Simulation summary

Mo in Im-3m, Mn on Mo's site at the top of the slip by 1/2[11-1] on (112) by r2SCAN meta-GGA => local magnetic moment on Mn in the site adjacent to the fault plane 3.39 Bohr magnetons, magnetic moment of Mn far from the fault 3.32 Bohr magnetons
one F atom replacing one O atom in a-InGaZnO4 cooled at a rate of 270 K ps⁻¹, for EF at the conduction band minimum and ½F2 and ½O2 reservoirs, at the oxygen site formerly bound to zinc at 1.87 and 1.98 Å and indium at 2.08 and 2.22 Å by HISS (remark: a learned potential made the glass; not checked against measurements; one site in one model) => energy of formation for charge state +1 -0.10 eV
WSi2 in I4/mmm, No. 139, Ta diffusing interstitially by optB86b-vdW on r2SCAN geometries (remark: not checked against measurements) => in-plane migration barrier, (001) plane 1.86 eV, Em (3D), upper bound 3.60 eV, E_int − E_min, with E_int for the true interstitial and E_min for the lowest-energy form, on a host site 0.51 eV, migration barrier for purely interstitial diffusion, without occupying a host lattice site 1.44 eV
Si2Cl6 → SiCl3 + SiCl3 (gas phase) by ωB97M-V//ωB97X-D3(BJ) (remark: not checked against measurements) => bond dissociation energy at 0 K 3.36 eV
elementary step Ir(CH2CHCH2)(CO)2* → Ir(CO)2* + CH2CHCH2* on IrAl(110) with mixed Al/Ir termination by r2SCAN+rVV10//rev-vdW-DF2 (remark: this method puts whole depositions too far uphill) => reaction energy for separately adsorbed reactants and products -0.08 eV
interstitial H in amorphous In2O3, 180-atom sample no. 1, Fermi level at the conduction band minimum, against ½H2 by r2SCAN meta-GGA (remark: a learned potential made the glass; not checked against measurements) => ΔEf of the most stable configuration among the sites, q = +1 -1.82 eV, defect formation energy at the lowest-energy site (q = -1, only the hydride counted for q = -1) 1.48 eV
anatase TiO2(001) ALD starting surface with 4.7 terminal hydroxyls (OH) per nm², reaction O-H* + SiCl4 → O-SiCl3* + HCl (first ligand exchange), cell cross-section 1.28 nm² parallel to the surface by r2SCAN+rVV10 (remark: a more strongly bound state lies off this path; the saddle covers only part of the step) => zero-point energy correction to the activation energy from the adsorbed state 0.03 eV
corundum-type Ga2O3, substitutional Zr impurity at the Ga site (Zr_Ga), [defect] = 1×10²⁰ cm⁻³, q = +1, ignoring scattering from mobile carriers by PBEsol (partly with r2SCAN force constants) + T-matrix and Boltzmann transport (remark: the same calculation in r2SCAN missed its lab check on dopants that give free carriers; the defect's scattering is probably a little low) => in-plane (⊥ c) lattice thermal conductivity at 300 K 14.0 W/(m K), κph(300 K) along c 14.2 W/(m K)
transition state of the gas-phase reaction Al(CH3CH(CH3)O)(CH3)2 + SiH3NHSiH3 → Al(CH3CH(CH3)O)(N(SiH3)2)(CH3) + CH4, singlet path; second reactant: a molecular model of an imide bridge; surface modeled: silicon nitride by ωB97X-D3(BJ) => length of the breaking Al–C bond 2.11 Å, breaking-bond Al-C MBO 0.69, length of the breaking H–N bond 1.29 Å, breaking-bond H-N MBO 0.37, length of the forming Al–N bond 1.95 Å, MBO(Al···N) for the bond being formed 0.57
a-HfO2 on a-InGa3Zn2O8, O atom (bonded to 1 Ga at 1.86 Å, 1 Zn at 1.99 Å and 2 In at 2.32 to 2.37 Å; 3.1 Å from the defect's centre; 3.1 Å into the amorphous InGa3Zn2O8 from the interface) at C on O's site with added H (charge +3; 0.7 Å into the amorphous InGa3Zn2O8 from the interface) in a stack by PBEsol ΔSCF on HSE06 geometries (remark: atoms' shifts narrowly missed their lab check; one small model of the interface; includes a wider rearrangement of the stack; atoms move off their sites; a lower structure may be missing) => O 1s binding energy shift relative to the average inside the defect-free amorphous InGa3Zn2O8 0.41 eV, O 1s initial-state shift with respect to the average binding energy in the interior of the amorphous InGa3Zn2O8 without the defect 0.69 eV, final-state relaxation component of the oxygen 1s photoemission shift from the average line inside the amorphous InGa3Zn2O8 before the defect is introduced -0.28 eV
hydrogenated amorphous silicon carbonitride (SiCN:H) with 39% H (modelled as Si36N22C28H54), reaction Si-N + HBr → Si-Br + H-N of one molecule with one Si-N bond, at one 1.79 Å bond picked for a low product, with the attacked Si bonded to 4 N, and the leaving N to 3 Si at angles of 112° and 127° to the bond by rev-vdW-DF2 on r2SCAN+rVV10 geometries (remark: barely checked against measurements; the glass is a bond-switching model; probably about 0.2 eV too low, to judge by coupled cluster on molecules) => transition-state energy relative to the gas-phase molecule and pristine glass 3.44 eV, barrier height from the molecule's lowest-energy configuration adjacent to the bond 3.79 eV
AlN, Si–vacancy complex (Si_Al–V_Al), charge -2, atom: N with 1 Si at 1.68 Å and 2 Al at 1.83 to 1.84 Å, 1.7 Å from the defect by PBEsol ΔSCF on r2SCAN geometries (remark: such values missed their lab check) => ΔBE(N 1s) vs. defect-free bulk -1.54 eV